Simulation summary

At the PBEsol ΔSCF on HSE06 geometries level, a Si atom (bonded to 3 O at 1.62 Å and 1 Si at 2.44 Å; 1.1 Å from the defect's centre; 2.3 Å into the amorphous SiO2 from the interface) at an O vacancy (charge 0; 1.4 Å into the amorphous SiO2 from the interface) in a stack of model structure 2 for the SiO₂-on-Si(001) system (remark: atoms' shifts narrowly missed their lab check; one small model of the interface; the frozen core made Si's shifts 12% too large in test molecules) shows a Si 2p BE shift vs. the same atom without the defect of -0.84 eV, an initial-state Si 2p binding energy shift relative to the same atom in the defect-free structure of -0.07 eV and a Si 2p chemical shift due to final-state effects, relative to the same atom in the defect-free system of -0.77 eV.
At the HSE06 ΔSCF level, a Si atom (bonded to 1 O at 1.69 Å, 1 H at 1.72 Å and 3 C at 1.90 to 1.91 Å; bonded to the added H; 0.8 Å into the 4H-SiC from the interface at the Si face (0001) of 4H-SiC) at interstitial H (charge -1; 2.5 Å into the 4H-SiC from the interface at the Si face (0001) of 4H-SiC) in a stack of SiO₂ on the {0001} faces of 4H-SiC (remark: atoms' shifts narrowly missed their lab check; one small model of the interface; the frozen core made Si's shifts 12% too large in test molecules) shows a Si 2p BE shift vs. the same atom without the defect of -0.84 eV.